First-principles data

BaSi2O5(001) (#64)
functional: r2SCAN
ionization energy: 7.78 eV